Simulation summary

Calculations on Mn6NbTa2V3 [#65] (+1% equibiaxial strain in (010)) with r2SCAN yield a lattice constant a of 4.220 Å, a lattice constant b of 12.45 Å, a lattice constant c of 5.974 Å, a density of 9.920 g/cm³, a mean distance to the nearest neighbour of 2.533 Å and a shortest distance from V to its first shell of neighbours of 2.509 Å.